PBEsol + Boltzmann transport run on BePd₂ (I4/mmm) (remark: the same calculation in r2SCAN missed its lab check) finished: phonon-limited electrical resistivity along a at 373 K = 3.87 μΩ-cm, c-axis phonon-limited resistivity at 373 K = 6.76 μΩ-cm, phonon-limited electrical resistivity at 373 K, averaged over directions = 4.52 μΩ-cm
r2SCAN + spin-orbit coupling + Boltzmann transport run on orthorhombic RuScSi (remark: the same calculation in r2SCAN missed its lab check; the mean free path is too short for Boltzmann transport to be reliable) finished: phonon-limited electrical resistivity along a at 373 K = 183 μΩ-cm, electrical resistivity due to phonon scattering at 373 K, current along b = 59.3 μΩ-cm, c-axis phonon-limited resistivity at 373 K = 96.6 μΩ-cm, phonon-limited electrical resistivity at 373 K, averaged over directions = 91.8 μΩ-cm
r2SCAN + Boltzmann transport run on 211 MAX phase AlCTa₂ (remark: this method missed its lab check) finished: phonon-limited electrical resistivity along a at 373 K = 13.0 μΩ-cm, c-axis phonon-limited resistivity at 373 K = 68.8 μΩ-cm, phonon-limited electrical resistivity at 373 K, averaged over directions = 17.8 μΩ-cm
r2SCAN + Boltzmann transport run on LuPd₂Si₂ (I4/mmm) (remark: this method missed its lab check) finished: phonon-limited electrical resistivity along a at 373 K = 28.8 μΩ-cm, c-axis phonon-limited resistivity at 373 K = 12.1 μΩ-cm, phonon-limited electrical resistivity at 373 K, averaged over directions = 19.7 μΩ-cm
RPBE + Boltzmann transport run on GeMgNi (Pnma) (remark: the same calculation in r2SCAN missed its lab check) finished: phonon-limited electrical resistivity along a at 373 K = 42.6 μΩ-cm, electrical resistivity due to phonon scattering at 373 K, current along b = 18.1 μΩ-cm, c-axis phonon-limited resistivity at 373 K = 24.8 μΩ-cm, phonon-limited electrical resistivity at 373 K, averaged over directions = 25.2 μΩ-cm
RPBE + Boltzmann transport run on YRh2Si2 (I4/mmm) (remark: the same calculation in r2SCAN missed its lab check) finished: phonon-limited electrical resistivity along a at 373 K = 35.3 μΩ-cm, c-axis phonon-limited resistivity at 373 K = 17.0 μΩ-cm, phonon-limited electrical resistivity at 373 K, averaged over directions = 26.0 μΩ-cm
PBEsol + Boltzmann transport run on 4H hexagonal elemental silver finished: phonon-limited electrical resistivity along a at 373 K = 2.33 μΩ-cm, c-axis phonon-limited resistivity at 373 K = 2.21 μΩ-cm, phonon-limited electrical resistivity at 373 K, averaged over directions = 2.29 μΩ-cm
PBEsol + Boltzmann transport run on 9R Li (R-3m) finished: phonon-limited electrical resistivity along a at 373 K = 13.3 μΩ-cm, c-axis phonon-limited resistivity at 373 K = 12.6 μΩ-cm, phonon-limited electrical resistivity at 373 K, averaged over directions = 13.0 μΩ-cm
r2SCAN + spin-orbit coupling + Boltzmann transport run on Ru₂Si₂Y (I4/mmm) (remark: the same calculation in r2SCAN missed its lab check) finished: phonon-limited electrical resistivity along a at 373 K = 24.3 μΩ-cm, c-axis phonon-limited resistivity at 373 K = 14.7 μΩ-cm, phonon-limited electrical resistivity at 373 K, averaged over directions = 20.0 μΩ-cm
RPBE + Boltzmann transport run on D019 Ir₃Mo (remark: the same calculation in r2SCAN missed its lab check) finished: phonon-limited electrical resistivity along a at 373 K = 20.4 μΩ-cm, c-axis phonon-limited resistivity at 373 K = 19.7 μΩ-cm, phonon-limited electrical resistivity at 373 K, averaged over directions = 20.2 μΩ-cm
PBEsol + Boltzmann transport run on MnP-type rhodium monosilicide (remark: the same calculation in r2SCAN missed its lab check) finished: phonon-limited electrical resistivity along a at 373 K = 335 μΩ-cm, electrical resistivity due to phonon scattering at 373 K, current along b = 37.7 μΩ-cm, c-axis phonon-limited resistivity at 373 K = 85.9 μΩ-cm, phonon-limited electrical resistivity at 373 K, averaged over directions = 72.9 μΩ-cm
r2SCAN + Boltzmann transport run on CaCu₂Si₂ (I4/mmm) (remark: this method missed its lab check) finished: phonon-limited electrical resistivity along a at 373 K = 12.5 μΩ-cm, c-axis phonon-limited resistivity at 373 K = 9.00 μΩ-cm, phonon-limited electrical resistivity at 373 K, averaged over directions = 11.1 μΩ-cm
PBEsol + Boltzmann transport run on Ag₂CaGe₂ (I4/mmm) (remark: the same calculation in r2SCAN missed its lab check) finished: phonon-limited electrical resistivity along a at 373 K = 17.0 μΩ-cm, c-axis phonon-limited resistivity at 373 K = 9.67 μΩ-cm, phonon-limited electrical resistivity at 373 K, averaged over directions = 13.6 μΩ-cm
RPBE + Boltzmann transport run on AlB2-type niobium diboride (P6/mmm) (remark: the same calculation in r2SCAN missed its lab check) finished: phonon-limited electrical resistivity along a at 373 K = 13.5 μΩ-cm, c-axis phonon-limited resistivity at 373 K = 13.3 μΩ-cm, phonon-limited electrical resistivity at 373 K, averaged over directions = 13.4 μΩ-cm
r2SCAN + spin-orbit coupling + Boltzmann transport run on C14 Os₂Sc (remark: the same calculation in r2SCAN missed its lab check; the mean free path is too short for Boltzmann transport to be reliable) finished: phonon-limited electrical resistivity along a at 373 K = 195 μΩ-cm, c-axis phonon-limited resistivity at 373 K = 71.0 μΩ-cm, phonon-limited electrical resistivity at 373 K, averaged over directions = 123 μΩ-cm
PBEsol + Boltzmann transport run on CrB-type calcium monosilicide (remark: the same calculation in r2SCAN missed its lab check) finished: phonon-limited electrical resistivity along a at 373 K = 47.3 μΩ-cm, electrical resistivity due to phonon scattering at 373 K, current along b = 71.4 μΩ-cm, c-axis phonon-limited resistivity at 373 K = 26.5 μΩ-cm, phonon-limited electrical resistivity at 373 K, averaged over directions = 41.2 μΩ-cm
r2SCAN + Boltzmann transport run on Ge₂Lu (Cmcm) (remark: this method missed its lab check) finished: phonon-limited electrical resistivity along a at 373 K = 28.2 μΩ-cm, electrical resistivity due to phonon scattering at 373 K, current along b = 58.8 μΩ-cm, c-axis phonon-limited resistivity at 373 K = 21.0 μΩ-cm, phonon-limited electrical resistivity at 373 K, averaged over directions = 30.0 μΩ-cm
PBEsol + Boltzmann transport run on CaPd2P2 (I4/mmm) (remark: the same calculation in r2SCAN missed its lab check) finished: phonon-limited electrical resistivity along a at 373 K = 34.5 μΩ-cm, c-axis phonon-limited resistivity at 373 K = 13.6 μΩ-cm, phonon-limited electrical resistivity at 373 K, averaged over directions = 22.8 μΩ-cm
RPBE + Boltzmann transport run on YCu2Si2 (I4/mmm) (remark: the same calculation in r2SCAN missed its lab check) finished: phonon-limited electrical resistivity along a at 373 K = 14.0 μΩ-cm, c-axis phonon-limited resistivity at 373 K = 13.9 μΩ-cm, phonon-limited electrical resistivity at 373 K, averaged over directions = 13.9 μΩ-cm
PBEsol + Boltzmann transport run on FeB-type HfSi (Pnma) (remark: the same calculation in r2SCAN missed its lab check) finished: phonon-limited electrical resistivity along a at 373 K = 23.5 μΩ-cm, electrical resistivity due to phonon scattering at 373 K, current along b = 22.6 μΩ-cm, c-axis phonon-limited resistivity at 373 K = 22.6 μΩ-cm, phonon-limited electrical resistivity at 373 K, averaged over directions = 22.9 μΩ-cm
RPBE + Boltzmann transport run on niobium(II) sulfide (P6̄m2) (remark: the same calculation in r2SCAN missed its lab check) finished: phonon-limited electrical resistivity along a at 373 K = 32.8 μΩ-cm, c-axis phonon-limited resistivity at 373 K = 18.4 μΩ-cm, phonon-limited electrical resistivity at 373 K, averaged over directions = 26.0 μΩ-cm
PBEsol + Boltzmann transport run on MoNTa (P4/nmm) (remark: the same calculation in r2SCAN missed its lab check; the phonons aren't converged; the lattice has imaginary phonons at 295 K in one or more functionals) finished: phonon-limited electrical resistivity along a at 373 K = 11.0 μΩ-cm, c-axis phonon-limited resistivity at 373 K = 63.6 μΩ-cm, phonon-limited electrical resistivity at 373 K, averaged over directions = 15.2 μΩ-cm
r2SCAN + spin-orbit coupling + Boltzmann transport run on hexagonal Ni₃Sn (remark: the same calculation in r2SCAN missed its lab check) finished: phonon-limited electrical resistivity along a at 373 K = 22.4 μΩ-cm, c-axis phonon-limited resistivity at 373 K = 9.15 μΩ-cm, phonon-limited electrical resistivity at 373 K, averaged over directions = 15.1 μΩ-cm
r2SCAN + Boltzmann transport run on magnesium metal (I4/mmm) (remark: in this method it relaxed into a higher symmetry; the lattice has imaginary phonons at 295 K in one or more functionals) finished: phonon-limited electrical resistivity along a at 373 K = 4.25 μΩ-cm, c-axis phonon-limited resistivity at 373 K = 4.26 μΩ-cm, phonon-limited electrical resistivity at 373 K, averaged over directions = 4.25 μΩ-cm
PBEsol + Boltzmann transport run on AlB2-type vanadium diboride (P6/mmm) (remark: the same calculation in r2SCAN missed its lab check) finished: phonon-limited electrical resistivity along a at 373 K = 11.3 μΩ-cm, c-axis phonon-limited resistivity at 373 K = 8.57 μΩ-cm, phonon-limited electrical resistivity at 373 K, averaged over directions = 10.2 μΩ-cm
PBEsol + Boltzmann transport run on AgPt₅Si (P4/mmm) (remark: the same calculation in r2SCAN missed its lab check) finished: phonon-limited electrical resistivity along a at 373 K = 14.8 μΩ-cm, c-axis phonon-limited resistivity at 373 K = 19.0 μΩ-cm, phonon-limited electrical resistivity at 373 K, averaged over directions = 16.0 μΩ-cm
r2SCAN + Boltzmann transport run on MnP-type palladium monosilicide (Pnma) (remark: this method missed its lab check) finished: phonon-limited electrical resistivity along a at 373 K = 15.8 μΩ-cm, electrical resistivity due to phonon scattering at 373 K, current along b = 22.1 μΩ-cm, c-axis phonon-limited resistivity at 373 K = 21.0 μΩ-cm, phonon-limited electrical resistivity at 373 K, averaged over directions = 19.2 μΩ-cm
r2SCAN + Boltzmann transport run on Ru2Si (Pnma) (remark: this method missed its lab check; the mean free path is too short for Boltzmann transport to be reliable) finished: phonon-limited electrical resistivity along a at 373 K = 74.7 μΩ-cm, electrical resistivity due to phonon scattering at 373 K, current along b = 33.8 μΩ-cm, c-axis phonon-limited resistivity at 373 K = 60.6 μΩ-cm, phonon-limited electrical resistivity at 373 K, averaged over directions = 50.4 μΩ-cm
PBEsol + Boltzmann transport run on L1₁-ordered CuPt (remark: the same calculation in r2SCAN missed its lab check) finished: phonon-limited electrical resistivity along a at 373 K = 3.55 μΩ-cm, c-axis phonon-limited resistivity at 373 K = 5.70 μΩ-cm, phonon-limited electrical resistivity at 373 K, averaged over directions = 4.06 μΩ-cm
PBEsol + Boltzmann transport run on hexagonal ReB2 (P63/mmc) (remark: the same calculation in r2SCAN missed its lab check) finished: phonon-limited electrical resistivity along a at 373 K = 16.0 μΩ-cm, c-axis phonon-limited resistivity at 373 K = 3.90 μΩ-cm, phonon-limited electrical resistivity at 373 K, averaged over directions = 7.87 μΩ-cm
PBEsol + Boltzmann transport run on Cu₂Sc (I4/mmm) (remark: the same calculation in r2SCAN missed its lab check) finished: phonon-limited electrical resistivity along a at 373 K = 14.3 μΩ-cm, c-axis phonon-limited resistivity at 373 K = 17.5 μΩ-cm, phonon-limited electrical resistivity at 373 K, averaged over directions = 15.2 μΩ-cm
r2SCAN + Boltzmann transport run on Au₂Ga₂In (P6₃/mmc) (remark: this method missed its lab check) finished: phonon-limited electrical resistivity along a at 373 K = 12.1 μΩ-cm, c-axis phonon-limited resistivity at 373 K = 27.6 μΩ-cm, phonon-limited electrical resistivity at 373 K, averaged over directions = 14.9 μΩ-cm